First-principles data

Si2Cl6 adsorbed on (100)-oriented CoSi with Co/Si termination after predeposition of 13.7 Si atoms/nm², in-plane cell area 1.17 nm² by rev-vdW-DF2 => length of the longest Cl-Si bond within the adsorbed species 2.06 Å, adsorbate Si–Si bond length 2.36 Å
adsorbed SiHCl3 on tetragonal WSi2(112) (Si termination, 14.5 F/nm² preadsorbed), in-plane cell area 1.24 nm² by rev-vdW-DF2 (remark: the surface itself rearranges; the layer rearranges into a lower form than its reference; the layer has a lower arrangement that the search missed; may include a further rebuilding of the surface) => length of the longest Cl-Si bond within the adsorbed species 2.04 Å, silicon–hydrogen bond length in the adsorbate 1.49 Å
SiH2Cl2 adsorbed on Si-terminated CoSi2(111) precovered with 2.7 Me-amd per nm², 1.49 nm² cell, Me-amd: N,N'-dimethylacetamidinate by rev-vdW-DF2 (remark: the layer has a lower arrangement that the search missed) => length of the longest Cl-Si bond within the adsorbed species 2.11 Å, silicon–hydrogen bond length in the adsorbate 1.48 Å
Si2Cl6 adsorbate on the Si termination of Mo3Si(110) with an existing CO adlayer (3.0 CO nm⁻²), in-plane cell area 1.35 nm² by rev-vdW-DF2 => length of the longest Cl-Si bond within the adsorbed species 2.07 Å, adsorbate Si–Si bond length 2.35 Å
SiCl4 on MnP-type RhSi(011) (axes b < a < c), Si termination, precovered with 10.1 F per nm², in-plane cell area 1.58 nm² by rev-vdW-DF2 (remark: the surface itself rearranges; the layer rearranges into a lower form than its reference; the layer has a lower arrangement that the search missed; may include a further rebuilding of the surface) => length of the longest Cl-Si bond within the adsorbed species 2.09 Å